- ordered Al₀.₂₅Ga₀.₇₅P (P3m1): HSE (remark: without LO-TO splitting) maximum zone-center phonon frequency (no LO-TO splitting) 455 cm-1
- intermetallic Ru₂CuAl₃ (Cmmm), pressure: 5 GPa: r²SCAN (remark: without LO-TO splitting) maximum zone-center phonon frequency (no LO-TO splitting) 409 cm-1
- hafnium aluminum carbide (Hf₅AlC₂) (P6̄m2): PET-OMAD-S (machine-learned potential) (remark: without LO-TO splitting) maximum zone-center phonon frequency (no LO-TO splitting) 578 cm-1
- lead chloride (PbCl₄) (C2/c): MACE-MPA-0+D3(BJ) (machine-learned potential) (remark: without LO-TO splitting) maximum zone-center phonon frequency (no LO-TO splitting) 319 cm-1